Simulation summary

Task: estimate the PBEsol result for CsRbPdCl6 (F-43m).
Answer: formation energy -1.28 eV/atom

Q: What does PET-MAD-S 1.6 (machine-learned potential) give for Sn3PbC2Ge2 (R3m)?
A: The formation energy is 0.74 eV/atom.

Task: estimate the optB88-vdW result for NbMo2WSe8 (Pmm2) (remark: doubtful: it includes the strain energy of another functional's geometry).
Answer: formation energy -0.69 eV/atom

Q: What does rVV10 give for a two-dimensional (2D) nanosheet of TiVP2Te6 (C2) (1 layer)?
A: The formation energy is -0.04 eV/atom.